DFT results

- zinc-blende SiGe [F-43m], Cd on Si's site, an ordered alloy, charge -1, spin 1/2, about Cs symmetry: PBEsol on HSE06 geometries (remark: sensitive to the k-mesh) net unpaired spin on all cadmium atoms combined 0.08 electrons, net unpaired spin on all germanium atoms combined 0.57 electrons, net unpaired spin on all silicon atoms combined 0.35 electrons
- wurtzite GaN [P63mc], Cd on Ga's site next to S on N's site, charge +1, spin 1/2, about C1 symmetry: DD-PBE0 on HSE06 geometries net unpaired spin on all cadmium atoms combined 0.03 electrons, net unpaired spin on all gallium atoms combined -0.03 electrons, net unpaired spin on all nitrogen atoms combined 0.98 electrons, net unpaired spin on all sulfur atoms combined 0.02 electrons